Formula & Symmetry & System & Theory & Remark & Energy of substitution [eV] \\
\hline
hexagonal ZrO & - & substitutional lutetium on the zirconium site (Lu(Zr)) (6-fold site), substituted fraction x = 1/18 & HSE06 & doubtful: it includes the strain energy of another functional's geometry & -0.13 \\
Mg6LaCu2 & P4/mmm, No. 123 & substitutional gold on the magnesium site (Au(Mg)) (site 2 of 3), substituted fraction x = 1/24 & r2SCAN+SOC & doubtful: it includes the strain energy of another functional's geometry & -1.23 \\
V3Co & Pm-3n, No. 223 & substitutional iridium on the vanadium site (Ir(V)), substituted fraction x = 1/24 & HSE06 & - & -0.65 \\
ScAg2GaS4 & I-4 & Zn substituting for Ga, 1 in 5 & HSE06 & doubtful: it includes the strain energy of another functional's geometry & 1.75 \\
β1-Ni3Si & - & substitutional titanium on the silicon site (Ti(Si)), substituted fraction x = 1/8 & HSE06 & - & 0.05 \\
Al8C3N4 & R-3m, No. 166 & substitutional phosphorus on the carbon site (P(C)) (6-fold site), substituted fraction x = 1/9 & optPBE-vdW & doubtful: it includes the strain energy of another functional's geometry & 2.02 \\
tavorite LiFeSO4F & - & substitutional tellurium on the sulfur site (Te(S)), substituted fraction x = 1/4 & PBEsol & - & 1.58 \\
D022 VAl3 & I4/mmm & Bi substituting for Al (site 1 of 2), 1 in 27 & BEEF-vdW & doubtful: it includes the strain energy of another functional's geometry & 3.36 \\
ZrTi2V2N5 & R-3m, No. 166 & substitutional sulfur on the nitrogen site (S(N)) (next to 6 V), substituted fraction x = 1/20 & vdW-DF2 & doubtful: it includes the strain energy of another functional's geometry & 0.20 \\
Mg2Rh5GaB2 & P4/mbm, No. 127 & substitutional chlorine on the boron site (Cl(B)), substituted fraction x = 1/8 & PET-MAD-S 1.6 (machine-learned potential) & - & 3.91 \\
Rh & - & iridium on a lattice site (Ir(Rh)), substituted fraction x = 1/27 & PBEsol & - & -0.10 \\
ScTi2Al4 & I4/mmm, No. 139 & substitutional tungsten on the titanium site (W(Ti)), substituted fraction x = 1/8 & PBEsol & - & 0.31 \\
RuNi3Al4 & Cmmm, No. 65 & substitutional gold on the ruthenium site (Au(Ru)), substituted fraction x = 1/4 & rev-vdW-DF2 & doubtful: it includes the strain energy of another functional's geometry & 1.05 \\
Fe4GaAl3 & Pmmm & Ni substituting for Fe (next to 6 Al and 2 Ga), 1 in 16 & MACE-MPA-0 (machine-learned potential) & - & -0.79 \\
hexagonal perovskite Ba5Nb4O15 & - & substitutional palladium on the niobium site (Pd(Nb)) (3-fold site), substituted fraction x = 1/4 & optB88-vdW & doubtful: it includes the strain energy of another functional's geometry & 10.24 \\
ordered Zr0.5Ti0.5As & P6_3mc, No. 186 & substitutional molybdenum on the titanium site (Mo(Ti)), substituted fraction x = 1/8 & r2SCAN+rVV10 & doubtful: it includes the strain energy of another functional's geometry & 2.30 \\
LiLa2AuO2Te2 & P-4m2 & S substituting for O (site 2 of 2), 1 in 8 & SevenNet-l3i5 (machine-learned potential) & - & 3.34 \\
yuanjiangite (AuSn) & - & substitutional beryllium on the gold site (Be(Au)), substituted fraction x = 1/16 & HSE06 & doubtful: it includes the strain energy of another functional's geometry & 0.94 \\
BaNiGa2 & Cmcm & Fe substituting for Ni, 1 in 8 & HSE06 & - & 1.08 \\
SrPt6Ga4 & P-6m2, No. 187 & substitutional lead on the gallium site (Pb(Ga)) (9-fold site), substituted fraction x = 1/12 & PBEsol & - & 2.49 \\
CoNiSi & Pnma, No. 62 & substitutional magnesium on the cobalt site (Mg(Co)), substituted fraction x = 1/8 & LDA & doubtful: it includes the strain energy of another functional's geometry & 0.75 \\
Pd2Se3 & R-3c, No. 167 & substitutional tellurium on the selenium site (Te(Se)), substituted fraction x = 1/24 & HSE06 & doubtful: it includes the strain energy of another functional's geometry & -0.04 \\
Sc3RuAl2 & P4/mmm, No. 123 & substitutional iron on the ruthenium site (Fe(Ru)), substituted fraction x = 1/4 & r2SCAN & - & 1.71 \\
W2MoReS8 & Imm2, No. 44 & substitutional antimony on the tungsten site (Sb(W)), substituted fraction x = 1/4 & rev-vdW-DF2 & doubtful: it includes the strain energy of another functional's geometry & 5.85 \\
Zr2Si & I4/mcm, No. 140 & substitutional nickel on the silicon site (Ni(Si)), substituted fraction x = 1/8 & LDA & - & 1.94 \\
Pt9CuZn2 & P4/mmm & Ga substituting for Zn, 1 in 8 & PET-MAD-S 1.6 (machine-learned potential) & - & -0.32 \\
Sc5HfCu4 & P4/mmm, No. 123 & substitutional tantalum on the hafnium site (Ta(Hf)), substituted fraction x = 1/4 & r2SCAN+SOC & doubtful: it includes the strain energy of another functional's geometry & 0.35 \\
CsAgC2 & P4_2/mmc, No. 131 & substitutional arsenic on the carbon site (As(C)), substituted fraction x = 1/16 & r2SCAN & - & 1.61 \\
Sr6S5Se & C2/m, No. 12 & substitutional barium on the strontium site (Ba(Sr)) (site 1 of 2), substituted fraction x = 1/24 & AM05 & doubtful: it includes the strain energy of another functional's geometry & 0.19 \\
MgCdZnSe3 & Imm2, No. 44 & substitutional gallium on the zinc site (Ga(Zn)), substituted fraction x = 1/5 & N12 & doubtful: it includes the strain energy of another functional's geometry & 1.07 \\
Zr4PtGa3 & Pmm2 & Pd substituting for Pt, 1 in 4 & HSE06 & - & 0.99 \\
ZrS & P4/nmm & Fe substituting for Zr, 1 in 16 & r2SCAN & doubtful: the cells may differ in a second way, such as a distortion that only some of them made, so their differences needn't come from the stated change & 2.01 \\